{"formula": "Ge3 Ni3 Pd1 Si1", "sg": "Pm", "xc": "PET-OMat-S (machine-learned potential)", "formation energy [eV per atom]": -0.3}